Relaxed structures from a DFT study of interstitial Al at the 90° Shockley partial in Si (Fd-3m)

They can include metastable forms and reference structures, such as a clean host or a free molecule. Learned potentials proposed many of the starting structures, and made any amorphous part.

The defect in the dipole's cell (AlSi576, charge -3, net moment 2 μB), relaxed in r2SCAN:
577
Lattice="18.8433 -18.9121 -0.0004 21.0148 18.9121 -0.0003 0 0 15.3992" pbc="T T T"
Si 16.455 -12.989 0.037
Si 23.085 -12.991 0.04
Si 18.669 -12.203 0.033
Si 25.259 -12.156 0.035
Si 11.946 -9.825 0.025
Si 7.474 -6.649 0.04
Si 9.704 -5.78 0.039
Al 30.731 3.397 0.038
Si 30.735 5.878 0.014
Si 32.958 6.706 0.036
Si 28.496 9.865 0.023
Si 15.165 12.169 0.031
Si 21.756 12.211 0.028
Si 17.344 12.991 0.031
Si 23.97 13.001 0.036
Si 21.012 -16.151 0.086
Si 16.559 -15.35 0.074
Si 9.695 -3.364 0.058
Si 31.783 -2.874 0.084
Si 5.067 -2.745 0.09
Si 35.362 2.768 0.088
Si 8.647 2.889 0.119
Si 4.345 3.568 0.089
Si 17.252 15.34 0.072
Si 23.872 15.361 0.073
Si 19.424 16.162 0.079
Si 31.703 -0.544 0.216
Si 4.733 -0.39 0.227
Si 37.964 -0.389 0.159
Si 2.481 0.402 0.162
Si 35.716 0.407 0.193
Si 9.1 0.608 0.498
Si 30.176 0.872 1.127
Si 11.357 0.61 1.464
Si 28.637 -0.674 1.747
Si 15.748 -0.399 1.718
Si 24.613 0.406 1.749
Si 26.372 -3.626 1.841
Si 13.144 -3.473 1.833
Si 19.878 -3.544 1.842
Si 28.587 -2.976 1.845
Si 15.44 -2.742 1.832
Si 22.107 -2.738 1.836
Si 22.37 -0.387 1.781
Si 18.001 0.391 1.776
Si 18.286 2.74 1.828
Si 24.945 2.749 1.847
Si 11.777 2.896 1.794
Si 20.518 3.549 1.838
Si 27.239 3.47 1.826
Si 13.991 3.587 1.815
Si 21.931 -9.855 1.92
Si 15.293 -9.833 1.924
Si 28.516 -9.799 1.872
Si 17.521 -9.052 1.917
Si 24.125 -9.053 1.913
Si 10.81 -9.019 1.949
Si 30.728 -6.783 1.867
Si 17.548 -6.691 1.881
Si 24.128 -6.715 1.88
Si 26.328 -5.953 1.863
Si 13.079 -5.851 1.881
Si 19.776 -5.902 1.876
Si 14.057 5.927 1.851
Si 20.637 5.907 1.872
Si 27.35 5.855 1.871
Si 16.262 6.699 1.871
Si 22.869 6.701 1.878
Si 29.605 6.652 1.935
Si 9.688 6.795 1.867
Si 16.282 9.044 1.907
Si 22.903 9.064 1.913
Si 11.9 9.811 1.869
Si 18.479 9.849 1.914
Si 25.134 9.851 1.922
Si 17.698 -16.143 2.008
Si 19.894 -15.353 2.004
Si 13.096 -13.002 1.961
Si 19.782 -12.998 1.963
Si 15.318 -12.202 1.956
Si 21.979 -12.206 1.959
Si 10.823 -6.617 1.954
Si 32.905 -5.968 1.956
Si 6.319 -5.878 1.97
Si 32.847 -3.631 2.015
Si 6.247 -3.507 2.004
Si 34.995 -2.781 2.007
Si 8.466 -2.642 2.017
Si 32.01 2.662 2.045
Si 5.441 2.766 2.023
Si 34.226 3.539 2.03
Si 7.57 3.657 2.032
Si 7.509 5.988 1.966
Si 29.602 9.045 1.958
Si 18.442 12.203 1.953
Si 25.109 12.221 1.956
Si 20.639 13.002 1.959
Si 20.535 15.358 1.999
Si 22.732 16.152 2.006
Si 1.412 -0.399 2.083
Si 34.65 -0.438 2.134
Si 39.024 0.409 2.081
Si 5.802 0.417 2.174
Si 8.082 -0.304 2.361
Si 32.388 0.318 2.376
Si 12.387 -0.303 3.452
Si 27.739 0.335 3.62
Si 14.675 0.397 3.622
Si 19.066 -0.404 3.711
Si 25.539 -0.412 3.721
Si 21.306 0.41 3.718
Si 28.361 2.646 3.742
Si 15.001 2.742 3.733
Si 10.777 3.75 3.742
Si 18.628 -9.846 3.847
Si 25.216 -9.832 3.842
Si 14.161 -9.05 3.844
Si 20.84 -9.056 3.841
Si 27.414 -9.059 3.802
Si 14.188 -6.671 3.81
Si 20.859 -6.7 3.808
Si 27.405 -6.741 3.788
Si 29.629 -6.076 3.791
Si 16.439 -5.904 3.802
Si 23.068 -5.9 3.802
Si 29.631 -3.778 3.777
Si 16.538 -3.543 3.764
Si 23.153 -3.548 3.771
Si 18.793 -2.754 3.765
Si 25.363 -2.764 3.759
Si 12.026 -2.644 3.75
Si 21.594 2.759 3.767
Si 17.222 3.534 3.757
Si 23.847 3.552 3.77
Si 17.329 5.891 3.792
Si 23.975 5.913 3.8
Si 10.783 6.056 3.78
Si 13.001 6.737 3.779
Si 19.544 6.696 3.801
Si 26.232 6.675 3.8
Si 13 9.058 3.796
Si 19.574 9.055 3.835
Si 26.259 9.057 3.842
Si 15.196 9.838 3.833
Si 21.789 9.851 3.843
Si 21.01 -16.154 3.936
Si 16.577 -15.35 3.938
Si 16.454 -12.991 3.887
Si 23.082 -12.996 3.89
Si 18.668 -12.205 3.883
Si 25.255 -12.164 3.886
Si 11.924 -9.852 3.871
Si 7.473 -6.644 3.894
Si 9.704 -5.779 3.889
Si 9.697 -3.364 3.908
Si 5.068 -2.746 3.94
Si 35.39 2.761 3.947
Si 30.724 3.36 3.903
Si 4.343 3.564 3.938
Si 30.716 5.784 3.87
Si 32.944 6.66 3.882
Si 28.492 9.874 3.876
Si 15.161 12.174 3.875
Si 21.755 12.211 3.878
Si 17.339 12.996 3.883
Si 23.97 13 3.886
Si 17.241 15.347 3.932
Si 23.872 15.36 3.923
Si 19.416 16.159 3.93
Si 31.75 -2.884 3.955
Si 37.942 -0.396 4.006
Si 2.481 0.4 4.013
Si 8.649 2.89 3.968
Si 4.735 -0.391 4.078
Si 35.683 0.398 4.053
Si 31.274 -0.609 4.317
Si 9.105 0.61 4.346
Si 29.001 -0.616 5.299
Si 11.36 0.612 5.312
Si 15.745 -0.4 5.571
Si 17.997 0.391 5.633
Si 24.548 0.421 5.649
Si 11.777 2.898 5.643
Si 28.517 -9.805 5.724
Si 30.731 -6.8 5.724
Si 17.541 -6.698 5.733
Si 24.146 -6.697 5.728
Si 13.077 -5.855 5.731
Si 19.769 -5.906 5.729
Si 26.353 -5.93 5.71
Si 26.403 -3.593 5.68
Si 13.143 -3.476 5.683
Si 19.87 -3.549 5.698
Si 28.618 -2.902 5.66
Si 15.438 -2.744 5.684
Si 22.097 -2.74 5.695
Si 22.327 -0.387 5.667
Si 18.283 2.739 5.682
Si 24.95 2.757 5.691
Si 20.514 3.55 5.694
Si 27.257 3.49 5.677
Si 13.99 3.589 5.664
Si 14.056 5.928 5.701
Si 20.637 5.907 5.722
Si 27.334 5.867 5.73
Si 16.261 6.701 5.719
Si 22.869 6.703 5.729
Si 9.689 6.791 5.717
Si 11.902 9.798 5.725
Si 13.084 -13.024 5.813
Si 19.786 -12.995 5.813
Si 15.311 -12.215 5.806
Si 21.984 -12.2 5.809
Si 15.283 -9.845 5.774
Si 21.939 -9.847 5.77
Si 17.513 -9.06 5.767
Si 10.81 -9.025 5.798
Si 24.134 -9.04 5.763
Si 10.822 -6.621 5.803
Si 32.907 -5.979 5.807
Si 6.319 -5.876 5.821
Si 34.174 3.514 5.845
Si 7.51 5.986 5.816
Si 29.597 6.624 5.789
Si 16.28 9.046 5.753
Si 29.607 9.032 5.795
Si 22.903 9.065 5.764
Si 25.134 9.849 5.771
Si 18.478 9.85 5.763
Si 18.439 12.204 5.802
Si 25.11 12.22 5.804
Si 20.637 13.002 5.807
Si 20.533 15.358 5.847
Si 17.712 -16.142 5.863
Si 19.905 -15.35 5.859
Si 32.84 -3.646 5.867
Si 6.248 -3.506 5.854
Si 34.974 -2.762 5.86
Si 8.468 -2.642 5.866
Si 1.407 -0.401 5.93
Si 39.014 0.406 5.924
Si 31.943 2.655 5.857
Si 5.445 2.765 5.871
Si 7.573 3.656 5.881
Si 22.73 16.151 5.854
Si 34.597 -0.414 5.998
Si 5.812 0.418 6.019
Si 8.088 -0.304 6.208
Si 32.302 0.309 6.182
Si 12.382 -0.303 7.303
Si 28.027 0.315 7.312
Si 25.725 -0.392 7.484
Si 14.67 0.398 7.473
Si 27.415 -6.732 7.636
Si 29.634 -6.054 7.634
Si 23.082 -5.886 7.649
Si 29.634 -3.749 7.601
Si 16.534 -3.546 7.616
Si 23.178 -3.53 7.616
Si 18.787 -2.755 7.619
Si 25.399 -2.737 7.595
Si 12.024 -2.645 7.6
Si 19.052 -0.404 7.575
Si 21.285 0.415 7.592
Si 14.996 2.743 7.583
Si 28.386 2.661 7.593
Si 21.601 2.762 7.617
Si 17.214 3.536 7.606
Si 23.86 3.558 7.621
Si 10.777 3.748 7.593
Si 17.328 5.892 7.64
Si 10.782 6.054 7.632
Si 13.002 6.732 7.632
Si 19.543 6.697 7.65
Si 16.453 -12.991 7.736
Si 23.087 -12.992 7.739
Si 18.669 -12.204 7.732
Si 25.259 -12.159 7.735
Si 11.922 -9.852 7.723
Si 18.63 -9.844 7.696
Si 25.221 -9.826 7.691
Si 14.159 -9.052 7.696
Si 27.419 -9.052 7.651
Si 20.844 -9.05 7.69
Si 7.475 -6.651 7.739
Si 14.186 -6.673 7.661
Si 20.869 -6.692 7.656
Si 16.436 -5.907 7.653
Si 9.704 -5.781 7.738
Si 30.724 3.377 7.745
Si 30.713 5.795 7.731
Si 23.973 5.918 7.654
Si 26.228 6.682 7.661
Si 32.944 6.66 7.736
Si 13.002 9.052 7.651
Si 19.574 9.054 7.682
Si 26.258 9.061 7.695
Si 15.197 9.833 7.684
Si 21.788 9.851 7.691
Si 28.496 9.861 7.721
Si 15.163 12.168 7.726
Si 21.757 12.21 7.725
Si 17.338 13 7.73
Si 23.971 13 7.732
Si 21.025 -16.15 7.784
Si 16.557 -15.351 7.772
Si 9.695 -3.365 7.758
Si 31.763 -2.886 7.811
Si 5.069 -2.742 7.786
Si 2.498 0.404 7.847
Si 35.357 2.758 7.782
Si 8.648 2.889 7.819
Si 4.354 3.568 7.788
Si 17.235 15.354 7.776
Si 23.876 15.359 7.769
Si 19.414 16.16 7.778
Si 4.745 -0.388 7.919
Si 37.938 -0.394 7.852
Si 35.673 0.397 7.901
Si 31.318 -0.607 8.2
Si 9.1 0.609 8.199
Si 29.06 -0.611 9.165
Si 11.355 0.611 9.163
Si 15.736 -0.4 9.423
Si 24.67 0.409 9.44
Si 26.419 -3.58 9.524
Si 13.14 -3.475 9.533
Si 19.883 -3.543 9.543
Si 28.637 -2.895 9.503
Si 15.434 -2.744 9.534
Si 22.115 -2.732 9.537
Si 22.406 -0.384 9.485
Si 17.984 0.393 9.488
Si 18.279 2.741 9.527
Si 24.97 2.755 9.535
Si 11.776 2.896 9.495
Si 27.274 3.483 9.537
Si 13.989 3.588 9.517
Si 20.508 3.554 9.538
Si 15.287 -9.841 9.625
Si 21.944 -9.842 9.618
Si 28.518 -9.801 9.574
Si 17.518 -9.056 9.616
Si 10.809 -9.023 9.65
Si 24.139 -9.034 9.611
Si 30.732 -6.787 9.569
Si 17.547 -6.694 9.581
Si 24.155 -6.69 9.577
Si 13.076 -5.854 9.581
Si 19.778 -5.901 9.576
Si 26.361 -5.92 9.557
Si 14.056 5.928 9.554
Si 20.634 5.911 9.572
Si 27.342 5.864 9.581
Si 16.262 6.698 9.57
Si 22.866 6.707 9.582
Si 9.689 6.794 9.568
Si 16.282 9.042 9.603
Si 29.607 9.036 9.648
Si 22.901 9.068 9.614
Si 11.902 9.808 9.573
Si 18.48 9.847 9.61
Si 25.132 9.855 9.623
Si 18.444 12.2 9.644
Si 17.716 -16.138 9.694
Si 19.908 -15.345 9.697
Si 13.088 -13.017 9.668
Si 19.791 -12.99 9.661
Si 15.316 -12.211 9.656
Si 21.988 -12.196 9.657
Si 10.821 -6.619 9.653
Si 32.913 -5.982 9.658
Si 6.317 -5.872 9.665
Si 32.852 -3.649 9.72
Si 6.246 -3.503 9.7
Si 34.985 -2.759 9.713
Si 8.466 -2.641 9.716
Si 39.059 0.415 9.741
Si 31.954 2.663 9.694
Si 5.444 2.766 9.724
Si 34.184 3.522 9.698
Si 7.573 3.658 9.733
Si 7.51 5.988 9.666
Si 29.599 6.631 9.652
Si 25.108 12.224 9.654
Si 20.642 13 9.654
Si 20.54 15.355 9.69
Si 22.736 16.151 9.698
Si 1.435 -0.399 9.76
Si 34.626 -0.408 9.861
Si 5.803 0.417 9.872
Si 8.082 -0.304 10.061
Si 32.335 0.321 10.055
Si 12.378 -0.302 11.155
Si 28.065 0.315 11.19
Si 25.758 -0.393 11.34
Si 14.665 0.398 11.324
Si 25.411 -2.734 11.443
Si 12.022 -2.644 11.45
Si 19.076 -0.403 11.406
Si 21.324 0.41 11.41
Si 14.998 2.742 11.434
Si 10.776 3.749 11.445
Si 18.637 -9.837 11.545
Si 25.222 -9.823 11.541
Si 14.162 -9.047 11.546
Si 20.85 -9.044 11.539
Si 27.419 -9.047 11.5
Si 14.189 -6.669 11.509
Si 20.875 -6.687 11.504
Si 27.418 -6.726 11.486
Si 29.637 -6.046 11.484
Si 16.44 -5.903 11.5
Si 23.089 -5.881 11.497
Si 29.641 -3.74 11.453
Si 16.539 -3.543 11.462
Si 23.188 -3.525 11.462
Si 18.795 -2.752 11.463
Si 28.404 2.665 11.457
Si 21.597 2.761 11.454
Si 17.218 3.537 11.457
Si 23.848 3.551 11.455
Si 17.328 5.893 11.492
Si 23.976 5.913 11.499
Si 10.782 6.055 11.482
Si 13 6.739 11.483
Si 19.542 6.698 11.501
Si 26.231 6.68 11.512
Si 12.999 9.061 11.502
Si 19.575 9.056 11.533
Si 26.258 9.062 11.541
Si 15.2 9.83 11.533
Si 21.789 9.852 11.543
Si 21.012 -16.151 11.633
Si 16.587 -15.338 11.611
Si 16.465 -12.98 11.585
Si 23.085 -12.992 11.589
Si 18.678 -12.195 11.58
Si 25.258 -12.158 11.585
Si 11.925 -9.846 11.574
Si 7.471 -6.639 11.583
Si 9.703 -5.778 11.588
Si 9.694 -3.364 11.608
Si 5.068 -2.745 11.638
Si 35.4 2.776 11.623
Si 30.752 3.382 11.588
Si 4.345 3.568 11.638
Si 30.719 5.802 11.591
Si 32.95 6.668 11.59
Si 28.49 9.882 11.564
Si 15.171 12.162 11.574
Si 21.756 12.212 11.577
Si 17.348 12.989 11.574
Si 23.97 13.002 11.585
Si 17.257 15.337 11.614
Si 23.873 15.362 11.621
Si 19.43 16.157 11.62
Si 31.775 -2.885 11.659
Si 38.018 -0.39 11.666
Si 2.481 0.402 11.705
Si 35.802 0.425 11.688
Si 8.648 2.89 11.67
Si 4.734 -0.39 11.774
Si 9.097 0.61 12.05
Si 31.363 -0.605 12.069
Si 11.353 0.611 13.016
Si 29.087 -0.598 13.069
Si 15.746 -0.399 13.266
Si 22.399 -0.387 13.328
Si 18 0.392 13.324
Si 24.659 0.401 13.281
Si 11.776 2.896 13.345
Si 28.518 -9.798 13.423
Si 30.73 -6.773 13.426
Si 17.55 -6.689 13.429
Si 24.155 -6.688 13.427
Si 19.779 -5.899 13.424
Si 26.362 -5.915 13.407
Si 13.079 -5.85 13.43
Si 26.419 -3.575 13.377
Si 13.143 -3.472 13.381
Si 19.884 -3.542 13.39
Si 28.637 -2.88 13.35
Si 15.44 -2.742 13.381
Si 22.116 -2.735 13.383
Si 18.287 2.741 13.377
Si 24.946 2.75 13.366
Si 27.231 3.48 13.369
Si 13.989 3.588 13.366
Si 20.519 3.551 13.387
Si 14.056 5.928 13.402
Si 20.637 5.909 13.42
Si 27.348 5.866 13.428
Si 16.261 6.7 13.421
Si 22.869 6.701 13.429
Si 9.689 6.797 13.418
Si 11.9 9.819 13.426
Si 13.103 -12.999 13.52
Si 19.788 -12.992 13.512
Si 15.325 -12.199 13.504
Si 21.986 -12.196 13.508
Si 15.294 -9.831 13.474
Si 21.943 -9.842 13.469
Si 17.523 -9.05 13.465
Si 10.811 -9.017 13.5
Si 24.139 -9.033 13.461
Si 10.823 -6.616 13.501
Si 32.921 -5.987 13.504
Si 6.318 -5.878 13.519
Si 35.013 -2.782 13.544
Si 32.033 2.668 13.5
Si 34.219 3.542 13.528
Si 7.509 5.989 13.516
Si 29.597 6.669 13.495
Si 16.282 9.045 13.456
Si 22.903 9.064 13.463
Si 29.599 9.057 13.482
Si 18.48 9.848 13.463
Si 25.134 9.851 13.472
Si 18.444 12.201 13.499
Si 25.108 12.222 13.505
Si 20.64 13.003 13.507
Si 20.538 15.359 13.545
Si 17.704 -16.139 13.554
Si 19.899 -15.348 13.552
Si 32.87 -3.658 13.561
Si 6.246 -3.507 13.553
Si 8.465 -2.642 13.566
Si 1.415 -0.397 13.628
Si 34.811 -0.422 13.611
Si 39.029 0.411 13.62
Si 5.44 2.766 13.573
Si 7.57 3.658 13.582
Si 22.734 16.154 13.553
Si 5.8 0.417 13.722
Si 32.635 0.385 13.71
Si 8.079 -0.305 13.911
Si 12.384 -0.303 15.003
Si 27.963 0.288 15.051
Si 25.69 -0.419 15.206
Si 14.673 0.397 15.171
Si 27.421 -9.041 15.35
Si 27.418 -6.717 15.338
Si 29.636 -6.014 15.34
Si 23.077 -5.894 15.347
Si 29.634 -3.697 15.308
Si 16.543 -3.536 15.311
Si 23.171 -3.539 15.314
Si 25.391 -2.759 15.301
Si 18.798 -2.749 15.311
Si 12.025 -2.645 15.3
Si 19.073 -0.401 15.254
Si 21.316 0.411 15.254
Si 28.337 2.649 15.291
Si 15.001 2.742 15.282
Si 21.606 2.76 15.309
Si 17.221 3.535 15.305
Si 23.864 3.546 15.312
Si 10.775 3.749 15.293
Si 17.329 5.892 15.341
Si 23.978 5.909 15.349
Si 10.782 6.055 15.331
Si 13 6.736 15.33
Si 19.544 6.696 15.35
Si 13 9.057 15.347
Si 18.63 -9.843 15.395
Si 25.223 -9.821 15.391
Si 20.843 -9.052 15.389
Si 14.175 -9.027 15.395
Si 14.198 -6.655 15.359
Si 20.866 -6.695 15.353
Si 16.447 -5.894 15.35
Si 26.231 6.677 15.356
Si 19.575 9.055 15.384
Si 26.26 9.058 15.393
Si 15.198 9.834 15.387
Si 21.789 9.851 15.392
